First-principles data

ωB97M-V/SMD//B3LYP-D4 run on the second transition state in the aqueous cleavage of the Ga-N bond of GaCl2(H2O)-NHGa(OH)2(H2O) (a cluster model of GaN) by F⁻, 3 further explicit waters, etchant at 1 mol/L, a path on which the metal first binds the new group; at this point: Ga-N breaks finished: Wiberg index of the scissile Ga–N bond to the leaving group = 0.07, IAO atomic charge at the Ga centre = 1.09 e, IAO charge on the leaving N = -1.00 e